At the PBEsol+DMFT level, Pd4Hf3 [#148] shows a long-time d-shell moment in the paramagnet (maximum over sites) of 0.019 Bohr magnetons and a max. d-shell μ_inst of 0.823 Bohr magnetons. According to PBEsol, Ga2In3As2Sb3 [#5] has an E_f of -0.14 eV/atom. At the r2SCAN level, the (100) surface of TaCo5 [Cmmm] (3.6 Å film) shows a γ_surf of 2.56 J m⁻². At the r2SCAN level, Ti4SiGeW2C8 [Cm] shows a DOS within ~0.4 eV of EF of 0.290 states/eV per atom and a mixing energy relative to Ti2SiWC4 and Ti2GeWC4 in the P3m1 structure of -1.609 meV per atom. According to r2SCAN, Fe incorporated on the vanadium sublattice in V2MgO4 [#141] (1/8 substitution) has a unit-cell edge length a of 5.903 Å, a c lattice constant of 8.500 Å, a ⟨d⟩ from the doped site to its 6 NNs of 2.046 Å and an atomic volume change ΔΩ/Ω0 of 0.650 %. According to r2SCAN, a (110)-oriented MnWTa2 surface [#225] (thickness t = 6.6 Å) has a computed band gap of 0.00 eV. At the LDA level, Ag substituting for Cu in ZrRhCuSi2 [I-4m2] (1 in 5) shows a DOS within ~0.4 eV of EF of 0.491 states/eV per atom. At the PBEsol level, Pt8LaCa3 [#8] shows a DOS within ~0.4 eV of EF of 0.594 states/eV per atom.